Simulation summary

Task: estimate the r2SCAN meta-GGA result for a (010)-oriented surface of AgTaW₃ (Cm, monoclinic) (9.1 Å thick layer).
Answer: computed bandgap energy 0.00 eV

Q: What does GFN1-xTB (tight binding) give for a Ta_Nb center in MoNbS₄ (P6̄m2, hexagonal) (1-in-4 replacement)?
A: The density of states N(E) averaged over approximately E_F ± 0.4 eV is 0.455 states/eV per atom.

Q: What does PET-OMat-S+D3(BJ) (machine-learned potential) give for a two-dimensional crystal of AsHg₃ISSe₃ (P6₃mc, hexagonal) (1 monolayer)?
A: The cleavage energy is 0.40 J/m².

Q: What does optB88-vdW give for a two-dimensional crystal of Bi₂SSeTe (R3m, rhombohedral) (number of layers: 2) (remark: doubtful)?
A: The EA is 4.55 eV.

Task: estimate the r2SCAN+D3(BJ)-ATM result for a neutral Te_Ti center in a sheet of STeTi (+3% in-plane biaxial strain, 36-atom supercell).
Answer: density of states N(E) averaged over approximately E_F ± 0.4 eV 0.312 states/eV per atom

Task: estimate the GGA-PBE result for rock-salt columbium carbide (Fm3̄m, cubic).
Answer: unit-cell parameter a 4.483 angstrom, density 7.733 g/cm³, mean nearest-neighbour distance 2.242 angstrom and average distance between C and its 6 nearest neighbours 2.242 angstrom
In experiments on it, a = 4.477 Å (rock salt) and the density is 7.8 g/cm³ (298 K).

Task: estimate the GGA-PBE result for Se₄SnTi (Imma, orthorhombic).
Answer: density of states N(E) averaged over approximately E_F ± 0.4 eV 0.391 states/eV per atom, Hill-averaged shear modulus G_H 16.72 GPa, Young's modulus E in the Hill approximation 42.62 GPa, Poisson's ratio (Voigt–Reuss–Hill average) 0.275, longitudinal sound speed in the polycrystalline material 3.259 km/s and transverse elastic wave velocity in the polycrystal 1.817 km/s

Q: What does GGA-PBEsol give for a (001)-oriented surface of O₄RuW (P4̄2₁m, tetragonal) (5.7 Å thick layer)?
A: The mean nearest-neighbour distance is 1.834 angstrom, the slab thickness between the outermost nuclei is 4.664 angstrom and the smallest interatomic separation is 1.804 angstrom.

Task: estimate the PBE+D3(BJ) result for a neutral Va_Si center (3-fold site) in CGeSi₂ (P6₃mc, hexagonal) (32-atom simulation cell, with respect to the elemental phases) (remark: doubtful: it includes the strain energy of another functional's geometry).
Answer: formation enthalpy -1.05 eV

Q: What does GGA-PBEsol give for a neutral C vacancy in SiC (I4/mmm) (under +2% of biaxial strain in the (001) plane, 32-atom cell)?
A: The density of states N(E) averaged over approximately E_F ± 0.4 eV is 0.114 states/eV per atom.

Q: What does GGA-PBEsol give for a (110)-oriented surface of ordered Ge₀.₅Si₀.₅O₂ (I4₁md, tetragonal) (6.5 Å thick layer)?
A: The mean nearest-neighbour distance is 1.764 angstrom, the slab thickness between the outermost nuclei is 6.189 angstrom and the smallest interatomic separation is 1.704 angstrom.

Task: estimate the GGA-PBEsol result for a (112̄0)-oriented surface of Br₂PRbTi (P6̄m2, hexagonal) (8.4 Å thick layer) (remark: doubtful: the gap is so narrow that the bands may be crossed or inverted).
Answer: computed lowest direct bandgap 0.120 eV